Calculated properties

Cr₆AlP (Pm3̄), neutral Al monovacancy, 32-site supercell by PBEsol+DMFT => largest lasting magnetic moment of any d shell in the paramagnetic regime 0.166 Bohr magnetons, largest equal-time local magnetic moment of any d shell 1.962 Bohr magnetons
Co₇Pd (P6̄m2) by r2SCAN => N(E) within ~0.4 eV of EF 0.776 states/eV per atom, spin polarization around the Fermi energy -68.21 %, maximum atom-resolved spin moment 1.965 Bohr magnetons
Ba₂NiB₂O₆ (C2/m) by HSE06 => magnetic moment per atom 0.2 μB per atom
ordered Cd₀.₅Zn₀.₅S₀.₃₇₅Se₀.₆₂₅ (P3m1) by HSE06 => theoretical largest eigenvalue gap in the neighborhood of the Fermi level 1.797 eV, theoretical energy gap between occupied and unoccupied states 1.797 eV
TiRhAs, (110)-oriented film, thickness: approx. 8 Å, indexing: ordered cell, substitution: Bi for outermost As by PBEsol => ⟨dNN⟩ 2.501 Å, height difference Δz between the highest and lowest atoms 7.290 Å, minimum distance d_min from a substitution site to any atom in the rest of the slab 2.776 Å
Ba₂MgAu₆Al (R3̄m), (112̄0) facet, slab thickness = 10.3 Å by r2SCAN => N(E) within ~0.2 eV of EF 0.376 states/eV per atom
PuGa₃ (R3̄m) by PBEsol => length of lattice vector a 6.007 Å, unit cell dimension c 28.20 Å; vs measured: a = 6.178, c = 28.031 Å (β)
La₃FeC₃ (Cmcm) by r2SCAN (remark: doubtful) => atomic volume 19 Å3/atom
SrAs (Immm), (100) facet, slab thickness = 9.1 Å by PBEsol => surface energy γ 0.7 J/m^2
ordered Sr₂Mg₀.₅Zn₀.₅As₂ (Cm) by MACE-MPA-0+D3(BJ) (machine-learned potential) => ΘD (elastic) 257.3 K
Hf₃NbAl₂C₂ (P3m1) by PBEsol => atomic volume 16 Å3/atom
MgNi₂In (P6₃/mmc), (101̄0) facet, slab thickness = 7.4 Å by HSE06 (remark: doubtful) => N(E) within ~0.2 eV of EF 0.486 states/eV per atom
CdSbSe₂I (C2/m), (100) facet, slab thickness = 13.5 Å by HISS+SOC => IP 5.9 eV
SrCaMgAsSb (Cmc2₁) by HSE06 => theoretical direct band gap 1.724 eV
TiTaB₃ (Cmcm) by optB88-vdW => N(E) within ~0.4 eV of EF 0.185 states/eV per atom
Sc₅SiS₄ (I4/m), (110) facet, slab thickness = 17.5 Å by r2SCAN => surface energy γ 0.9 J/m^2